Computed values

Within DFT (r2SCAN), the (010) surface of Ti2CoNiSi2 [Pmc21] (6.9 Å film) is found to have a surface formation energy of 2.72 J m⁻².
Within MACE-MPA-0 (machine-learned potential), the (100) surface of CoAg3Cu2 [C2/m] (8.2 Å film) is found to have a surface formation energy of 0.97 J m⁻².
Within DFT (r2SCAN), the (101) surface of Sc3Rh2Al [P4/mmm] (12.3 Å film) is found to have a surface formation energy of 1.93 J m⁻².
Within hybrid DFT (HSE06), the (100) tetragonal WCo2Ni surface [I-4m2] (7.1-Å-thick slab) (remark: doubtful: it includes the strain energy of another functional's geometry) is found to have a surface formation energy of 2.60 J m⁻².
the (11-20) rhombohedral InAl3PAs3 surface [R3m] (10.1-Å-thick slab) was studied in HISS (remark: doubtful: it includes the strain energy of another functional's geometry), where its surface formation energy equals 0.86 J m⁻².
the (10-10) rhombohedral RhCo2NiAl4 surface [R-3m] (4.7-Å-thick slab) was studied in DFT (PBEsol) (remark: doubtful), where its surface formation energy equals 2.44 J m⁻².
Within DFT (PBEsol), the (100) surface of Ag8In3 [C2/m] (9.0 Å film) is found to have a surface formation energy of 1.09 J m⁻².
Within BEEF-vdW, the (11-20) trigonal CoNiCu4 surface [P3m1] (7.5-Å-thick slab) (remark: doubtful: it includes the strain energy of another functional's geometry) is found to have a surface formation energy of 1.74 J m⁻².
the (100) tetragonal Ag2InGaTe4 surface [I-42m] (9.4-Å-thick slab) was studied in hybrid DFT (HSE06), where its surface formation energy equals 0.45 J m⁻².
Within DFT (r2SCAN), the (100) surface of Au4Cu4In [I4/m] (12.1 Å film) is found to have a surface formation energy of 1.14 J m⁻².
The (010) surface of K2HOCl [P21/m] (8.3 Å film) was studied in r2SCAN+D3(BJ), where its surface formation energy equals 0.39 J m⁻².
Within DFT (r2SCAN), the (001) tetragonal Fr5HF4 surface [I4/m] (12.3-Å-thick slab) is found to have a surface formation energy of 0.13 J m⁻².
Within r2SCAN+SOC, the (001) monoclinic Au5Cu2 surface [C2/c] (3.6-Å-thick slab) (remark: doubtful: it includes the strain energy of another functional's geometry) is found to have a surface formation energy of 1.24 J m⁻².
Within hybrid DFT (HSE06), the (11-20) surface of La2Rh [R-3m] (4.2 Å film) (remark: doubtful: it includes the strain energy of another functional's geometry) is found to have a surface formation energy of 0.94 J m⁻².
Within rev-vdW-DF2, the (110) tetragonal TaW5Mo4 surface [P4/mmm] (8.9-Å-thick slab) (remark: doubtful: it includes the strain energy of another functional's geometry) is found to have a surface formation energy of 3.38 J m⁻².
Within DFT (r2SCAN), the (110) tetragonal PdCu4Zn5 surface [P4/mmm] (8.3-Å-thick slab) (remark: doubtful: the cells may differ in a second way, such as a distortion that only some of them made, so their differences needn't come from the stated change) is found to have a surface formation energy of 1.35 J m⁻².
Within DFT (r2SCAN), the (001) surface of TaNb2 [I4/mmm] (9.8 Å film) is found to have a surface formation energy of 2.41 J m⁻².
Within hybrid DFT (HSE06), the (001) surface of K2MgH4 [I4/mmm] (13.4 Å film) is found to have a surface formation energy of 0.12 J m⁻².
Within DFT (PBEsol), the (11-20) trigonal MoMnGaC surface [P-3m1] (4.4-Å-thick slab) is found to have a surface formation energy of 2.45 J m⁻².
the (110) monoclinic CsZnI3 surface [C2/m] (8.2-Å-thick slab) was studied in HSEsol (remark: doubtful: it includes the strain energy of another functional's geometry), where its surface formation energy equals 0.07 J m⁻².
the (010) orthorhombic CdHg4SeTe4 surface [Imm2] (4.6-Å-thick slab) was studied in DFT-LDA (remark: doubtful: it includes the strain energy of another functional's geometry), where its surface formation energy equals 0.24 J m⁻².
Within hybrid DFT (HSE06), the (10-11) rhombohedral Nb6Cr7 surface [R-3m] (4.2-Å-thick slab) (remark: doubtful: it includes the strain energy of another functional's geometry) is found to have a surface formation energy of 2.93 J m⁻².
the (100) tetragonal Mg3Si2 surface [P4_32_12] (7.8-Å-thick slab) was studied in DFT-LDA (remark: doubtful: it includes the strain energy of another functional's geometry), where its surface formation energy equals 0.77 J m⁻².
Within HSEsol, the (10-10) trigonal MgYAl4 surface [P-3m1] (9.5-Å-thick slab) (remark: doubtful: it includes the strain energy of another functional's geometry) is found to have a surface formation energy of 1.13 J m⁻².